Computed values

Pca2_1 Hf$_{0.5}$Zr$_{0.5}$O$_{2}$ (100) slab in vacuum (6 cation layers), polar axis c, Hf and Zr in alternate planes, 1×2 cell, bare, doped with 1 Be for Hf and 1 O vacancy per 51 Å² cell, dopants in the outermost cation layer at the face with the lower vacuum level before doping by LDA on r2SCAN+rVV10 geometries (remark: not checked against measurements) => energy of solution per Be ion, wurtzite BeO taken up, monoclinic HfO$_{2}$ given off 0.170 eV per Be, Δ(ΔE$_{vac}$) on doping (higher minus lower vacuum-level face of the undoped film) 0.03 eV